{"formula": "W(110) surface with a 1/2 ML (2×1) oxygen overlayer in threefold sites", "case": "surface O atom (bonded to 2 W, and to Mo of the adsorbate; 0.4 Å above the adsorbate-free surface's top heavy atom) beside reacted MoF6 (split into F5Mo (on O and W) and F (on W)), adsorbed at a surface density of 0.88 × 10¹⁴ per cm²", "xc": "r2SCAN ΔSCF on r2SCAN+rVV10 geometries", "remark": "its lab check passed, but had no case like this; other products may be lower", "binding energy of the O 1s photoemission line (zero at the Fermi level, calibrated using one measured line) [eV]": 530.92}
{"formula": "surface step NH3* + O* → NH2* + OH* on an Ir(111) slab carrying 9.7 preadsorbed O atoms per nm²", "case": "surface cell area 1.03 nm²", "xc": "rev-vdW-DF2", "remark": "not checked against measurements; the layer rearranges into a higher form than its reference, and a lower one may exist; the search may have missed a lower arrangement of the layer", "reaction energy with each species adsorbed separately [eV]": 0.62}
{"formula": "HfO2(001) (monoclinic, hydroxylated, bridging OH at 7.6 nm⁻²)", "case": "C atom (in C12H29N3Ta; bonded to 3 H and C; one of 7 alike) of the adsorbed product of the step O-H* + Ta(NtBu)(NEt2)3 → O-Ta(NtBu)(NEt2)2* + HNEt2, adsorbed at a surface density of 0.95 × 10¹⁴ per cm²", "xc": "HSE06 ΔSCF on r2SCAN+rVV10 geometries", "remark": "not checked against measurements; the product may have lower forms", "core-level C 1s binding-energy shift (relative to C bonded to 3 H and C in gaseous Ta(NtBu)(NEt2)3, C-C 1.53 Å) [eV]": -0.14}
{"formula": "hafnon (HfSiO4)", "case": "Al-B pair (Al_Si–B_Si), charge -1, spin 1/2, about Cs symmetry, nucleus: O with 1 Al at 1.73 Å and 2 Hf at 2.04 to 2.15 Å, 2.77 Å from the atom with the most spin, mean of 2 alike", "xc": "HSE", "¹⁷O hyperfine coupling (Axx + Ayy + Azz)/3 [MHz]": -2.42, "A_dip(¹⁷O) (A∥ = A_iso + 2A_dip) [MHz]": -3.42, "net spin within the atom's Voronoi cell [electrons]": 0.017, "Np↑ − Np↓ in the atom's PAW sphere [electrons]": 0.016}
{"formula": "GaN", "case": "Pt at an interstitial site, charge +3, spin 1/2, about C1 symmetry, nucleus: N with 4 Ga at 1.96 to 2.03 Å and 1 Pt at 2.39 Å, 2.39 Å from the atom with the most spin", "xc": "DD-PBE0 on HSE06 geometries", "remark": "this charge is never the stable one; the sign means little, as η is near 1", "CQ(¹⁴N) [MHz]": 1.32}
{"formula": "rutile GeO2:W (P42/mnm) with W_Ge on 4.17% of Ge sites, 1.5×10²¹ cm⁻³", "case": "periodic array of neutral dopants, undoped r2SCAN lattice, site symmetry mmm, no SOC", "xc": "r²SCAN", "remark": "not checked against measurements; another form is close in energy, and other methods may prefer it; dopant states pin the Fermi level, so the carrier count is an estimate", "rigid-band Fermi level above the CBM of the pristine host at the same electron density [eV]": 0.202, "rigid-band DOS at EF of the host at the same n-type carrier concentration [per eV per cm³]": 4.7e+20}
{"formula": "a shorted capacitor of polar (Pca21) Hf0.5Zr0.5O2 (001) between RuAl(110) electrodes", "case": "8 cation planes thick, ordered alloy, CsCl-type RuAl strained to fit the film, abrupt single-domain model, polarization counted from cubic fluorite, with 1 O added for each outermost cation at its top interface, polarized toward the top interface", "xc": "spin-polarized r2SCAN+rVV10 on geometries relaxed without spin", "remark": "not checked against measurements; includes any change in the interface's reconstruction", "oxidation energy of the stoichiometric interface (relative to O2 at 0 K, uncorrected) [eV per O added]": -3.87}
{"formula": "hydroxylated (0001) surface of hexagonal La2O3 with 10.0 OH groups per nm²", "case": "intact adsorbed hexafluoroacetylacetone (enol), adsorbed at a surface density of 0.83 × 10¹⁴ per cm²", "xc": "r2SCAN on r2SCAN+rVV10 geometries", "remark": "one of several forms of this termination; the surface is metastable, as it has a lower form; a bond of the surface opens", "ΔE_vac relative to the adsorbate-free surface [eV]": 1.36}
{"formula": "gaseous ScCl3(PMe3)", "case": "name: trichloro(trimethylphosphine)scandium", "xc": "ωB97M-V//ωB97X-D3(BJ)", "P 3p contribution to the orbital from which the electron is removed in vertical ionisation [%]": 43, "Cl 3p contribution to the orbital from which the electron is removed in vertical ionisation [%]": 18, "Sc 3d contribution to the orbital from which the electron is removed in vertical ionisation [%]": 12, "C 2p contribution to the orbital from which the electron is removed in vertical ionisation [%]": 9, "H 1s contribution to the orbital from which the electron is removed in vertical ionisation [%]": 7, "P 3s contribution to the orbital from which the electron is removed in vertical ionisation [%]": 5}
{"formula": "TiSi", "sg": "Pnma", "case": "freestanding [010]-oriented nanowire, 1.36 nm in diameter,, 36 atoms/cell, cell formula Ti18Si18, 300 K, I ∥ wire axis", "xc": "RPBE on rescaled r2SCAN geometries", "remark": "not checked against measurements; functionals differ widely on its moments", "ballistic conductance at E − EF = -0.2 eV [G₀]": 6.02, "ballistic conductance at E − EF = -0.1 eV [G₀]": 5.06, "ballistic conductance at E − EF = +0.1 eV [G₀]": 3.12, "ballistic conductance at E − EF = +0.2 eV [G₀]": 3.71}
{"formula": "amorphous gallium zinc oxide with an atomic Ga:Zn ratio of 2:1", "case": "O atom (neighbours Ga at 1.87 Å (which has 4 O), Ga at 1.89 Å (4 O), Ga at 1.92 Å (5 O)), sample 6, generated by quenching, no defect introduced", "xc": "LAK ΔSCF on r2SCAN geometries", "remark": "not checked against measurements; a learned potential made the glass", "O 1s core-level binding energy shift relative to the O average in the defect-free film [eV]": 0.50}
{"formula": "near-interface Si dangling bond backed by three Si, HfO2 on Si(001)", "case": "0.6 Å into the Si from interface 1, the upper (001) face of Si against HfO2, total charge 0, reaction: Si• + HCl → Si-Cl + H", "xc": "HISS", "remark": "one path at one site in one model; the bonds that change differ from those named; not checked against measurements", "asymptotic reaction energy (separated reactants to separated products) [eV]": 1.41}